First-principles data

DFT-r2SCAN run on orthorhombic intermetallic BaPtIn2 (Cmcm, no. 63), (041) slab finished: surface energy γ = 0.71 J m⁻²
DFT-r2SCAN run on Hf2In (P63/mmc), (10-13) surface finished: surface energy γ = 1.55 J m⁻²
DFT-r2SCAN run on triclinic CaLa3Hf2Ru2O12 (P1, no. 1), (011) slab finished: surface energy γ = 1.36 J m⁻²
DFT-r2SCAN run on rhombohedral ScHf2TaC4 (scandium hafnium tantalum carbide) (R-3m, no. 166), (01-18) slab finished: surface energy γ = 1.72 J m⁻²